DFT results

| Crystal | Space group | Case | Method | Remark | Computed energy band gap [eV] | measured |
|---|---|---|---|---|---|---|
| monoclinic nickel silver sulfide (Ni2AgS4) | P2/m | -0.8% isotropic strain within the (001) plane | DFT-HSE06 | - | 0.0 | - |
| Ba3SrPb2O6 | P-3m1 | - | DD-RSH-CAM+SOC | - | 4.0 | - |
| monoclinic lanthanum yttrium tantalum oxide (LaYTa2O8) | C2 | -1% isotropic strain within the (001) plane | HSE06@PBE | - | 5.9 | - |
| rhombohedral BaBiSbB2O7 | R3 | - | SCAN | - | 2.9 | - |
| N-Nb2O5 | C2/m | -2.4% biaxial strain in the (001) plane | DFT-PBEsol | doubtful: the cell isn't fully relaxed | 1.8 | unstrained Nb2O5 (amorphous): band gap = 3.4 eV |
| rhombohedral Bi3SbSeTe5 | R3m | +3% isotropic strain within the (0001) plane | DFT (LDA) | - | 0.2 | - |
| HfNbCoGe2 | C2/m | - | OFR2 | - | 0.0 | - |
| tetragonal GdAgOSe | P4/nmm | +1.5% isotropic strain within the (001) plane | DFT-r2SCAN | - | 1.4 | - |
| tetragonal manganese copper germanide (Mn2CuGe) | P4/mmm | up-down-up-down spin configuration | DFT-PBEsol | - | 0.0 | - |
| tetragonal cadmium lead sulfide (CdPb4S5) | I4/mmm | uniaxial strain ∥ [100]: -2% | DFT-HSE06 | - | 1.1 | - |
| monoclinic Bi6S2Te7 | C2/m | -4.5% isotropic strain within the (100) plane | PBEsol+D3 | - | 0.6 | - |
| monoclinic C4S6 | P21/c | at p = 6 GPa | HSE06+D3(BJ) | - | 1.6 | - |